According to optB88-vdW//r²SCAN+rVV10, the reaction Hf(NMe2)4 → C8H23HfN4* + H* (by C-H scission; Hf(NMe2)4 = tetrakis(dimethylamido)hafnium) at a full inhibitor layer of diethyl sulfide (bound by Et2S → C2H5S* + C2H5*; 2.5 per nm²) on bare Ru(0001) (1.57 nm² cell) (remark: not checked against measurements; the inhibitors move aside, over an unknown barrier) has a transition-state energy (relative to the separated reactants) of 0.23 eV, an activation barrier (from the adsorbed state) of 1.30 eV, a shift of the transition-state energy by the inhibitor (inhibited less uninhibited surface, each at its best site) of 2.96 eV and a reaction energy (from the separated reactants to the adsorbed products) of -0.31 eV. According to r²SCAN+rVV10, the reaction O-H* + HfCp(NMe2)3 → O-Hf(C5H5)(NMe2)2* + HNMe2 (HfCp(NMe2)3 = (cyclopentadienyl)tris(dimethylamido)hafnium) at a full inhibitor layer of butyl(dimethylamino)dimethylsilane (bound by SiMe2(nBu)(NMe2) + H* → SiC6H15* + C2H7N; 2.1 per nm²) on a-SiO2 with a surface OH coverage of 4.1 per nm² (1.45 nm² of surface per supercell) (remark: not checked against measurements; an unconfirmed saddle; one patch of a glass that a learned potential made; the slab has a lower form) has a transition-state energy (relative to the separated reactants) of 0.21 eV, an activation barrier (from the adsorbed state) of 0.97 eV and a shift of the transition-state energy by the inhibitor (inhibited less uninhibited surface, each at its best site) of 1.80 eV. According to HSE06-D3(BJ)//r²SCAN+rVV10, the reaction N-H* + Hf(NMe2)4 → N-Hf(NMe2)3* + HNMe2 (Hf(NMe2)4 = tetrakis(dimethylamido)hafnium) at a full inhibitor layer of acetylacetone (enol) (bound by Hacac + NH2* → C5H7O2* + NH3; 3.4 per nm²), less one molecule per cell, on a-Si3N4 with an areal density of 4.3 per nm² for NH2 and 4.3 per nm² for NH (1.16 nm² of surface per supercell) (remark: not checked against measurements; its edge-sharing tetrahedra may be unusually reactive; one patch of a glass that a learned potential made; the slab has a lower form) has a transition-state energy (relative to the separated reactants) of 1.36 eV, an activation barrier (from the adsorbed state) of 2.28 eV, a shift of the transition-state energy by the inhibitor (inhibited less uninhibited surface, each at its best site) of 2.29 eV, a reaction energy (from the separated reactants to the adsorbed products) of 0.90 eV and a reaction energy (from the separated reactants to the separated products) of 0.73 eV. At the r²SCAN+rVV10 level, the reaction Hf(MeCp)2Me(OMe) → Hf(MeCp)2(OMe)* + Me* (Hf(MeCp)2Me(OMe) = methoxo(methyl)bis(methylcyclopentadienyl)hafnium) at a full inhibitor layer of acetylacetone (enol) (bound by Hacac → C5H7O2* + ½ H2; 2.7 per nm²) on W(110) (clean surface) (1.48 nm² of surface per supercell) (remark: not checked against measurements; a higher saddle may lie on the way; from a constrained structure, not a true saddle; the inhibitors move aside, over an unknown barrier) shows a transition-state energy (relative to the separated reactants) of 2.12 eV, an activation barrier (from the adsorbed state) of 2.95 eV and a shift of the transition-state energy by the inhibitor (inhibited less uninhibited surface, each at its best site) of 5.20 eV. At the RPBE//r²SCAN+rVV10 level, the reaction Ru(tmm)(CO)3 → C7H5O3Ru* + H* (by C-H scission; Ru(tmm)(CO)3 = tricarbonyl(trimethylenemethane)ruthenium) on Mo(110) (clean surface) (1.12 nm² of surface per supercell) (remark: r2SCAN+rVV10 missed its lab check on barriers) shows a transition-state energy (relative to the separated reactants) of -2.05 eV. According to optB88-vdW//r²SCAN+rVV10, the reaction GeCl4 → GeCl3* + Cl* on a-Al2O3 with a surface OH coverage of 7.2 per nm² (1.11 nm² of surface per supercell) (remark: r2SCAN+rVV10 missed its lab check on barriers; a lower path may exist; one patch of a glass that a learned potential made; the saddle may be that of another motion; the slab has a lower form) has a transition-state energy (relative to the separated reactants) of -0.04 eV. At the HSE06-D3(BJ)//r²SCAN+rVV10 level, the reaction O-H* + HfCp(NMe2)3 → O-Hf(C5H5)(NMe2)2* + HNMe2 (HfCp(NMe2)3 = (cyclopentadienyl)tris(dimethylamido)hafnium) at a full inhibitor layer of benzenethiol (bound by PhSH + OH* → C6H5S* + H2O; 4.2 per nm²), less one molecule per cell, on a-HfO2 with a surface OH coverage of 6.7 per nm² (1.19 nm² of surface per supercell) (remark: not checked against measurements; a surface atom is drawn up, over an unknown barrier; from a constrained structure, not a true saddle; one patch of a glass that a learned potential made; the true top may be higher) shows a transition-state energy (relative to the separated reactants) of 0.02 eV, an activation barrier (from the adsorbed state) of 0.98 eV and a shift of the transition-state energy by the inhibitor (inhibited less uninhibited surface, each at its best site) of 1.77 eV. At the r²SCAN+rVV10 level, the reaction [C5H4N]* + RuCp2 → C5H5* + [C5H4N]Ru(C5H5)* (RuCp2 = bis(cyclopentadienyl)ruthenium) at a full inhibitor layer of pyridine (bound by pyridine → C5H4N* + ½ H2; 4.5 per nm²), less one molecule per cell, on bare TiN(100) (1.78 nm² cell) (remark: not checked against measurements; a structure isn't fully relaxed; from a constrained structure, not a true saddle) shows a transition-state energy (relative to the separated reactants) of 6.09 eV and an activation barrier (from the adsorbed state) of 6.69 eV. At the optB88-vdW//r²SCAN+rVV10 level, the reaction HfCp(NMe2)3 → C11H22HfN3* + H* (by C-H scission; HfCp(NMe2)3 = (cyclopentadienyl)tris(dimethylamido)hafnium) at a full inhibitor layer of butylphosphonic acid (bound by BuPO3H2 → PC4H10O3* + ½ H2; 5.4 per nm²), less one molecule per cell, on Cu(111) (clean surface) (1.48 nm² of surface per supercell) (remark: not checked against measurements; a surface atom is drawn up, over an unknown barrier; from a constrained structure, not a true saddle; the inhibitors move aside, over an unknown barrier; the reference layer relaxed to a lower form) shows a transition-state energy (relative to the separated reactants) of 1.93 eV, an activation barrier (from the adsorbed state) of 2.69 eV and a shift of the transition-state energy by the inhibitor (inhibited less uninhibited surface, each at its best site) of 2.47 eV. At the optB88-vdW//r²SCAN+rVV10 level, the reaction O-H* + Hf(OtBu)4 → O-Hf(OtBu)3* + tBuOH (Hf(OtBu)4 = tetrakis(tert-butoxo)hafnium) on hydroxylated monoclinic ZrO2(-111) facet bearing 4.5 bridging OH groups per square nanometer (1.33 nm² of surface per supercell) (remark: r2SCAN+rVV10 missed its lab check on barriers) shows a transition-state energy (relative to the separated reactants) of -2.23 eV.